First-principles data

Compound; Symmetry; System; Theory; Remark; Result
AuGaTe2; P4_2/mbc; (100) slab; r2SCAN+rVV10; -; surface energy 0.35 J m⁻²
CuHg2GaS4; I-4; -; DFT (r2SCAN); -; "κL along a at 300 K (BTE, r2SCAN) 0.93 W/(m·K); component of the lattice thermal conductivity tensor along b at 300 K (DFT-r2SCAN, BTE) 0.93 W/(m·K); κph ∥ c (300 K, BTE, r2SCAN) 0.91 W/(m·K); Λ at κ_cum/κL = 0.5 (r2SCAN phonon BTE, 300 K) 27.5 nm; mean κ_lat at 300 K with no phonon–isotope scattering (r2SCAN phonon BTE) 0.93 W/(m·K); four-phonon contribution to the total scattering rate of heat-carrying phonons at 300 K (BTE, r2SCAN) 35.6 %"
Te8S; C2; -; r2SCAN+rVV10; -; compression modulus 22 GPa
Sr5Ge2N6; C2/m; (11-1) surface; DFT (r2SCAN); -; surface energy 0.70 J m⁻²
ZrTaB4; Immm; -; DFT (r2SCAN); -; average volume per atom 9.6 Å³ per atom
Be2Ga2O5; Ima2; (211) slab; DFT (PBEsol); -; surface energy 1.04 J m⁻²
LiLuO2; R-3m; -; hybrid DFT (HSE06); -; total magnetic moment per atom 0.00 Bohr magnetons per atom
Nb5Te4; I4/m; -; r2SCAN, for the best-conducting or the mean polarisation; above a zero of ε1 at 1.55 eV that is too damped to count; lowest plasmon energy (best-conducting or mean polarization) 19.86 eV
CsZnVO4·H2O; P1; -; DFT (r2SCAN); -; optical dielectric constant calculated with r2SCAN 3.27
Mn2BeB; Amm2; -; DFT (r2SCAN); -; heat of formation -0.21 eV/atom
LiAgBeSiTe4; I-4; -; a fit to the RPA's screening (on r2SCAN's bands); -; inverse screening length μ 1.16 Å⁻¹
PmPd4Hg; F-43m; -; DFT (r2SCAN); 4f moments left out; total magnetic moment per atom 0.00 Bohr magnetons per atom
LuMgHgAuS4; P2/m; -; HSEsol; -; calculated bandgap 2.36 eV
Rb4SnO4; P2_1/c; (100) slab, another cut of the same face; DFT (r2SCAN); -; surface energy 0.29 J m⁻²
Mg3Ti3O2N4; P-3m1; -; DFT (r2SCAN); -; "modulus of elasticity in shear 164 GPa; elastic modulus 395 GPa"
GaAl4As5; I-4; -; hybrid DFT (HSE06); -; heat of formation -0.58 eV/atom